Calculated properties

compound & symmetry & functional & formation energy [eV/atom] \\
\hline
ZrVTi$_2$Si$_4$ & Pmmm, #47 & PBE & -0.45 \\